crystal	space group	system	theory	remark	result
LaFeSn	P4/nmm, no. 129	-	r²SCAN with spin–orbit coupling	-	m<sub>L</sub>(La) with spins along the a direction -0.010 Bohr magnetons; orbital magnetic moment of lanthanum with spins along [0 1 0.30] -0.011 Bohr magnetons; orbital magnetic moment of iron with spins along [0 1 0.30] 0.078 Bohr magnetons
SrGeO<sub>4</sub>H<sub>2</sub>	I-42d, no. 122	hole carriers	HSE06 with spin–orbit coupling	The holes are so heavy that they may hop rather than move in bands, which the calculation assumes	Seebeck coefficient S at T = 900 K and doping concentration 1e+18 cm⁻³ 897 μV/K; Seebeck coefficient S at T = 900 K and doping concentration 1e+19 cm⁻³ 698 μV/K; Seebeck coefficient S at T = 900 K and doping concentration 1e+20 cm⁻³ 500 μV/K; Seebeck coefficient S at T = 900 K and doping concentration 1e+21 cm⁻³ 302 μV/K
Rb<sub>2</sub>Hg<sub>2</sub>IrO<sub>6</sub>	P-1, no. 2	-	r2SCAN	-	Hg NQCC (absolute value) 536 MHz; highest nuclear quadrupole resonance frequency of mercury 271 MHz; EFG tensor eigenvalue V<sub>zz</sub> for Ir -42.5 ×10²¹ V/m²; asymmetry parameter of the electric field gradient at Ir 0.10; Ir NQCC (absolute value) 840 MHz; highest nuclear quadrupole resonance frequency of iridium 420 MHz
GeH/PbI<sub>2</sub> van der Waals heterostructure	-	-	HSE06 with a spin-orbit shift	-	computed band gap E<sub>g</sub> of the bottom layer 2.450 eV; computed band gap E<sub>g</sub> of the top layer 1.952 eV
Zn<sub>2</sub>Ge<sub>2</sub>AsP<sub>3</sub>	C2, no. 5	-	r2SCAN	-	hole effective mass including the polaron correction 0.36 mₑ
KScO<sub>2</sub>	R-3m, no. 166	Fe<sub>Sc</sub>	r²SCAN with HSE06 band edges	-	E<sub>c</sub> − ε(−/2−) 0.13 eV
double perovskite Ca2FeOsO6	P21/c	-	r²SCAN+U	-	EFG tensor eigenvalue V<sub>zz</sub> for Os -1.94 ×10²¹ V/m²; asymmetry parameter of the electric field gradient at Os 0.51; Os NQCC (absolute value) 40.2 MHz; highest nuclear quadrupole resonance frequency of osmium 21.0 MHz
Ba<sub>4</sub>Sn<sub>3</sub>O<sub>10</sub>	I4/mmm, no. 139	Sn<sub>i</sub>, optimal growth conditions for forming the defect	r²SCAN with HSE06 band edges	further charges may be stable	formation energy with the Fermi level at midgap 1.88 eV
Hf<sub>2</sub>ZrCoIr<sub>2</sub>Al<sub>3</sub>	Amm2, no. 38	-	r2SCAN	-	EFG tensor eigenvalue V<sub>zz</sub> for Hf 15.4 ×10²¹ V/m²; asymmetry parameter of the electric field gradient at Hf 0.02; Hf NQCC (absolute value) 1256 MHz; highest nuclear quadrupole resonance frequency of hafnium 269 MHz
Sr<sub>2</sub>ScIrO<sub>6</sub>	C2/m, no. 12	-	r2SCAN	-	EFG tensor eigenvalue V<sub>zz</sub> for Ir -1.50 ×10²¹ V/m²; asymmetry parameter of the electric field gradient at Ir 0.62; Ir NQCC (absolute value) 29.6 MHz; highest nuclear quadrupole resonance frequency of iridium 15.7 MHz
CaLaCrTiO6	Pc	-	r²SCAN with spin–orbit coupling	-	magnetocrystalline anisotropy K 0.0098 MJ/m³; magnetic anisotropy energy (MAE) 0.0071 meV per magnetic atom
Ba<sub>3</sub>SrSb<sub>2</sub>O<sub>9</sub>	P-1, no. 2	hole carriers	r²SCAN with spin–orbit coupling	The holes are so heavy that they may hop rather than move in bands, which the calculation assumes	peak relaxation-time-normalized power factor at 600 K 5.3 ×10¹⁰ W/(m K² s); peak relaxation-time-normalized power factor at 900 K 6.2 ×10¹⁰ W/(m K² s)